Calculated properties

r²SCAN run on CoFeV6N8 [P3m1] finished: shear modulus G = 217 GPa, Young's modulus = 524 GPa
r²SCAN, harmonic run on Y₃Cu₅ [Cmcm] finished: r2SCAN wavenumber of the lowest Γ-point optical phonon (negative when imaginary) = 26 cm^-1, ω_max(Γ) (r2SCAN, no LO-TO splitting) = 224 cm^-1, r2SCAN minimum phonon frequency ω_min over cell-doubling modes (< 0 if imaginary) = 12 cm^-1, most negative vibrational frequency with the r2SCAN meta-GGA (0 if all frequencies are real) = 0 cm^-1, highest frequency in the r²SCAN phonon dispersion = 229 cm^-1, ⟨ωph⟩ (r2SCAN) = 131 cm^-1
r²SCAN run on Cs₃Na₂Ti₈O₁₈ [C2/m] (remark: the magnetic order is undecided) finished: maximum magnetic moment on an individual atom = 0.27 μ_B, magnetic polarization J = 0.02 T, modulus of the electron spin polarization P(EF) = 78 %, energy gain of the FM state over the most stable alternative spin configuration = -2.5 meV per magnetic atom
r²SCAN run on NaAgBeSiS4 [C2221], (110) surface finished: E_surf = 0.21 J/m^2